Simulation summary

Task: estimate the PBEsol result for Cu3Au-type NbIr3 ((001) plane strained biaxially by +2.25%, remaining dimensions unchanged).
Answer: density of states within about 0.2 eV of the Fermi level 0.425 states/eV per atom, mean Fermi velocity 5.769 10⁵ m/s, energy relative to the unstrained cell 34.68 meV/atom and mean in-plane stress, positive in tension 15.94 GPa

Q: What does AM05 give for BaNbAuAs2 (space group I-4m2) (on the lattice of BaNbNiAs2)?
A: The density of states within about 0.2 eV of the Fermi level is 0.892 states/eV per atom.

Q: What does PBEsol give for tetragonal Sc2RuIn (space group P4/mmm, #123)?
A: The density of states within about 0.2 eV of the Fermi level is 0.359 states/eV per atom, the mean Fermi velocity is 5.739 10⁵ m/s, the Drude plasma energy (mean over directions) is 4.308 eV, the Drude plasma energy (in the basal plane) is 3.791 eV, the Drude plasma energy (along c) is 5.189 eV and the resistivity times mean free path, ρλ (mean over directions) is 16.68 10⁻¹⁶ Ω m².

Task: estimate the HSEsol result for rhombohedral Al5N2As3 (space group R3m, #160).
Answer: density of states within about 0.2 eV of the Fermi level 0.038 states/eV per atom